{"compound": "hexagonal Ta₄MnC₃", "space_group": "P6₃/mmc", "method": "DFT-r2SCAN", "rigidity modulus [GPa]": 139, "elastic modulus [GPa]": 345}
{"compound": "tetragonal Sr₃Fe₂O₅F₂", "space_group": "I4/mmm", "method": "DFT-r2SCAN", "rigidity modulus [GPa]": 48, "elastic modulus [GPa]": 127}
{"compound": "hexagonal CdPo", "space_group": "P6₃mc", "method": "DFT-PBEsol", "rigidity modulus [GPa]": 11, "elastic modulus [GPa]": 29}
{"compound": "epsilon-ZrH₂", "space_group": "I4/mmm", "method": "DFT-r2SCAN", "rigidity modulus [GPa]": 27, "elastic modulus [GPa]": 75}
{"compound": "GdCo", "space_group": "R-3m", "method": "DFT-r2SCAN", "rigidity modulus [GPa]": 22, "elastic modulus [GPa]": 58}
{"compound": "cubic Nb₁₂Mn₃Fe", "space_group": "Fm3̄", "method": "DFT-r2SCAN", "rigidity modulus [GPa]": 79, "elastic modulus [GPa]": 203}
{"compound": "trigonal Re₂TcO₆", "space_group": "P3̄1m", "method": "DFT-r2SCAN", "rigidity modulus [GPa]": 138, "elastic modulus [GPa]": 355}
{"compound": "cubic Ti₄As₃", "space_group": "I4̄3d", "method": "DFT-r2SCAN", "rigidity modulus [GPa]": 77, "elastic modulus [GPa]": 196}
{"compound": "CsK2As", "space_group": "Fm-3m", "method": "DFT-r2SCAN", "rigidity modulus [GPa]": 9, "elastic modulus [GPa]": 24}
{"compound": "orthorhombic Ba₂OsO₃N", "space_group": "Immm", "method": "DFT-r2SCAN", "rigidity modulus [GPa]": 67, "elastic modulus [GPa]": 173}
{"compound": "LiCo5Mn6Si12N24", "space_group": "P1", "method": "DFT-r2SCAN", "rigidity modulus [GPa]": 94, "elastic modulus [GPa]": 244}
{"compound": "orthorhombic Ti₁₇CrAl₆", "space_group": "Amm2", "method": "DFT-r2SCAN", "rigidity modulus [GPa]": 56, "elastic modulus [GPa]": 144}
{"compound": "1T-ZrS₂", "space_group": "P3̄m1", "method": "r²SCAN+rVV10", "rigidity modulus [GPa]": 26, "elastic modulus [GPa]": 63}
{"compound": "orthorhombic AuAl", "space_group": "P2₁2₁2₁", "method": "DFT-r2SCAN", "rigidity modulus [GPa]": 38, "elastic modulus [GPa]": 103}
{"compound": "cubic Ti₅VN₈", "space_group": "F4̄3m", "method": "DFT-r2SCAN", "rigidity modulus [GPa]": 111, "elastic modulus [GPa]": 290}
{"compound": "monoclinic Nb₈Mn₁₂Be₃Al", "space_group": "P2/m", "method": "DFT-r2SCAN", "rigidity modulus [GPa]": 94, "elastic modulus [GPa]": 216}